{"formula": "a free-standing (011) film of 8 cation layers cut from polar orthorhombic (Pca21) Hf0.5Zr0.5O2", "case": "polar axis c, Hf and Zr in alternate planes, with 2 × (OH⁻ added on the positive face and H⁺ added on the negative face) per 37 Å² cell", "xc": "r²SCAN+rVV10", "remark": "not checked against measurements", "mean distance from OH to its 3 neighboring cations at the surface with negative polarization charge [Å]": 2.37, "mean net charge from Bader analysis of OH with 3 cation neighbours on the polarisation's negative face [e]": -0.74}